Computed values

YHfN (P-6m2) by r²SCAN -> redness a* less yellowness b* -9.6
ZrTa2C3 (Immm) by r²SCAN -> redness a* less yellowness b* 3.9
Mg4Zr3 (I4/mmm) by r²SCAN -> redness a* less yellowness b* -0.4
V7W (R-3m) by r²SCAN -> redness a* less yellowness b* -2.6